DFT results

| crystal | space group | case | method | remark | result |
|---|---|---|---|---|---|
| half-Heusler MgCuBi | - | +2.25% equibiaxial strain in (110), other strain components zero | DFT-PBEsol | - | average distance from each atom to its closest neighbor 2.771 Å; smallest first-neighbour distance of bismuth 2.770 Å; maximum distance from Bi to its first-shell neighbors 2.799 Å |
| Pb2TiTaO6 | P4/mmm | on the lattice of Pb2HfTaO6 | DFT-PBEsol | - | average distance from each atom to its closest neighbor 2.173 Å; average distance from the Ti site to its 6 nearest neighbors 2.044 Å |
| monoclinic MgZn2O3 | Cm | in the unit cell of CdZn2O3 | DFT-PBEsol | - | average distance from each atom to its closest neighbor 2.040 Å; average distance from the Mg site to its 4 nearest neighbors 2.043 Å |
| orthorhombic LiInPb2O6 | Pmm2 | in the unit cell of LiInSn2O6 | DFT-PBEsol | - | average distance from each atom to its closest neighbor 2.029 Å; average distance from the Pb site to its 5 nearest neighbors 2.085 Å |
| tetragonal NaMnBi | P4/nmm | +1.5% equibiaxial strain in (110), other strain components zero | DFT (r2SCAN) | - | average distance from each atom to its closest neighbor 3.027 Å; smallest first-neighbour distance of sodium 3.338 Å; maximum distance from Na to its first-shell neighbors 3.501 Å |
| InAlSbAs | Pmm2 | on the lattice of InGaSbAs | DFT-PBE | - | average distance from each atom to its closest neighbor 2.623 Å; average distance from the Al site to its 4 nearest neighbors 2.619 Å |
| LiNbO3-type MgSiO3 | - | uniaxially strained by -2.4% along [1-100], zero transverse strain | DFT-PBEsol | - | average distance from each atom to its closest neighbor 1.794 Å; smallest first-neighbour distance of silicon 1.746 Å; maximum distance from Si to its first-shell neighbors 1.857 Å |
| Ta2TiN3 | P-6 | on the lattice of Ta2VN3 | DFT-PBEsol | - | average distance from each atom to its closest neighbor 2.042 Å; average distance from the Ti site to its 6 nearest neighbors 2.096 Å |
| GeSi2 | C2/m | +3% biaxial strain in the (001) plane, other dimensions held | DFT-PBEsol | - | average distance from each atom to its closest neighbor 2.410 Å; smallest first-neighbour distance of germanium 2.441 Å; maximum distance from Ge to its first-shell neighbors 2.525 Å |
| K4PbI6 | Pbam | on the lattice of Tl4PbI6 | DFT-PBEsol | - | average distance from each atom to its closest neighbor 3.300 Å; average distance from the K site to its 9 nearest neighbors 3.610 Å |
| BN | - | freestanding sheet, +0.8% equibiaxial in-plane strain | DFT-PBEsol | - | average distance from each atom to its closest neighbor 1.457 Å; thickness between the outermost atoms 0.000 Å; smallest first-neighbour distance of nitrogen 1.457 Å; maximum distance from N to its first-shell neighbors 1.457 Å |
| hexagonal NiCu | P-6m2 | -3% equibiaxial strain in (0001), other strain components zero | DFT-PBEsol | doubtful | average distance from each atom to its closest neighbor 2.400 Å; smallest first-neighbour distance of copper 2.400 Å; maximum distance from Cu to its first-shell neighbors 2.512 Å |